Computed values

We ran PBE on the (010) surface of B33 ZrNi (Cmcm) (20.0 Å film) and found that its specific surface energy is 1.57 J/m2.
When the (100) orthorhombic Ga3Al2P2As3 surface (Imm2) (6.0 Å thick) is calculated with PBE, the specific surface energy is 0.73 J/m2.
We ran PET-OMat-S (machine-learned potential) on the (100) surface of In2S2Se (C2) (4.9 Å film) and found that its specific surface energy is 0.24 J/m2.
When the (11-20) surface of Na3Cl2Br (P-6m2) (8.0 Å film) is calculated with PBE+D3(BJ) (remark: doubtful: it includes the strain energy of another functional's geometry), the specific surface energy is 0.38 J/m2.
When the (100) orthorhombic ordered InP0.4Sb0.6 surface (Imm2) (8.9 Å thick) is calculated with r²SCAN, the specific surface energy is 0.49 J/m2.
When the (11-20) rhombohedral TaNbFe4Al2 surface (R-3m) (4.2 Å thick) is calculated with PBE (remark: doubtful), the specific surface energy is 2.57 J/m2.
We ran PBE on the (001) α-cristobalite germanium dioxide surface (P4_12_12) (10.8 Å thick) (remark: doubtful: it includes the strain energy of another functional's geometry) and found that its specific surface energy is 1.37 J/m2.
When the (11-20) trigonal ordered ZnS0.5Te0.5 surface (P3m1) (4.0 Å thick) is calculated with vdW-DF2, the specific surface energy is 0.25 J/m2.
We ran PBE on the (100) orthorhombic Ga3PAsSb surface (Imm2) (6.0 Å thick) and found that its specific surface energy is 0.57 J/m2.
When the (10-10) delafossite copper indium oxide surface (R-3m) (3.8 Å thick) is calculated with PBEsol, the specific surface energy is 1.31 J/m2.
We ran rigid-ion Morse (force field) on the (001) tetragonal rutile tin dioxide surface (8.1 Å thick) and found that its specific surface energy is 2.57 J/m2.
We ran WC on the (111) fcc ruthenium surface (8.7 Å thick) (remark: doubtful: it includes the strain energy of another functional's geometry) and found that its specific surface energy is 2.79 J/m2.
We ran SCC-DFTB (tight binding) on the (110) beta-tin silicon surface (I4_1/amd) (6.8 Å thick) and found that its specific surface energy is 1.12 J/m2. Measurements on Si (Fd-3m) find a surface energy of 1.81 J/m² (single crystal, (110) face, double cantilever beam).
When the (100) face of tetragonal strontium magnesium tungstate (Sr2MgWO6) (I4/m) (8.3 Å thick) is calculated with LDA (remark: doubtful: it includes the strain energy of another functional's geometry), the specific surface energy is 1.70 J/m2.
We ran optB88-vdW on the (100) face of tetragonal niobium phosphide (NbP) (I4_1md) (5.0 Å thick) (remark: doubtful: it includes the strain energy of another functional's geometry) and found that its specific surface energy is 2.82 J/m2.
We ran PBEsol on the (010) surface of PdNiGe2 (Pmc21) (12.0 Å film) and found that its specific surface energy is 1.70 J/m2.